Calculated properties

| Formula | Symmetry | Case | experimental value | Theory | Remark | Theoretical band gap [eV] |
|---|---|---|---|---|---|---|
| LaAgO3 | Ama2 | - | - | HSE06 hybrid DFT | - | 2.63 |
| SrLiCuO2 | Imma | 1/1 superlattice | - | PBE0 | - | 4.09 |
| Ti2Rh | I4/mmm | - | Ti2Rh (phase not stated): band gap 0 eV (a metal, no gap) | DFT-LDA | - | 0.00 |
| BaSrSe4Te2 | P-4 | 1/1 superlattice | - | DFT (PBEsol) | - | 0.97 |
| potassium metaniobate | P4mm | - | - | WC | - | 1.56 |
| Co2PtAl3 | P4/mmm | - | - | DFT (PBEsol) | - | 0.00 |
| TaMoRhCu5 | Amm2 | 1/1 superlattice | - | r2SCAN+SOC | - | 0.00 |
| Ge4SeSTe2 | Pm | 1/1 superlattice | - | B3LYP | doubtful: the cells may differ in a second way, such as a distortion that only some of them made, so their differences needn't come from the stated change | 0.89 |
| InSn | P4/nmm | 2/2 superlattice | InSn (phase not stated): band gap 0 eV (a metal, no gap) | HSE06 hybrid DFT | - | 0.00 |
| BaSrSb4 | P-1 | 2/2 superlattice | - | MS-PBEl | - | 0.00 |
| PrSCl | P4/nmm | - | - | HSE06 hybrid DFT | - | 1.71 |
| Ag2Pt | P-3m1 | - | - | DFT-LDA | - | 0.00 |
| GaSe | - | sheet, two layers, turned 180°, Se over a deeper Se | - | HSE06+D3 | - | 2.32 |
| Sr2La2CoRh | C2/m | 2/2 superlattice | - | HSE06 hybrid DFT | - | 0.00 |
| WBC | P2/m | 1 + 1 superlattice | - | r2SCAN+SOC | - | 0.00 |
| SrCaMg2Cu4 | P4/mmm | 1/1 superlattice | - | HSE06 hybrid DFT | - | 0.00 |
| AlB2 | P6/mmm | - | - | WC | - | 0.00 |
| Y2PtAl | Amm2 | - | - | HSE12 | - | 0.00 |
| Ta3Rh | Pm-3n | - | band gap 0 eV (A15, a metal, no gap) | DFT (PBEsol) | - | 0.00 |
| scandium sesquiselenide | - | two-dimensional crystal, bilayer, parallel stacking, Se over Sc | - | r2SCAN meta-GGA | - | 1.74 |
| Nd2CdHg | P4/mmm | 1/1 superlattice | - | r2SCAN meta-GGA | - | 0.00 |
| cubic barium zirconium oxide | Pm-3m | - | band gap 5.3 eV (cubic perovskite) | DFT (PBEsol) | - | 3.16 |
| defect chalcopyrite mercury gallium sulfide | - | - | band gap 2.84 eV (single crystal, photoelectric measurements) | HSE06@PBE | - | 2.68 |
| TaMoC2 | P-6m2 | 1/1 superlattice | - | DFT-LDA | - | 0.00 |
| Sn2Ge2SeSTe2 | Pm | 1 + 1 superlattice | - | DFT (PBEsol) | doubtful: the gap is so narrow that the bands may be crossed or inverted | 0.14 |
| ZnGePSb | Cc | - | - | DFT (PBEsol) | - | 0.52 |
| 3R-niobium(IV) selenide | R3m | - | NbSe2 (2H, P63/mmc): band gap 0 eV (a metal, no gap) | HSE06+D3(BJ) | - | 0.00 |
| Cu2AlB2 | Cmmm | - | - | DFT (PBEsol) | - | 0.00 |
| TiCl2Br2 | P2/c | - | - | SCAN0 | - | 4.05 |
| TiSnS4 | I-4 | 1/1 superlattice | - | HSE06 hybrid DFT | - | 1.91 |
| fluorite-type CuAl2 | Fm-3m | - | CuAl2 (CuAl2 type, I4/mcm): band gap 0 eV (a metal, no gap) | r2SCAN meta-GGA | - | 0.00 |
| PbAt2 | - | two-dimensional crystal | - | DFT (PBEsol) | - | 1.96 |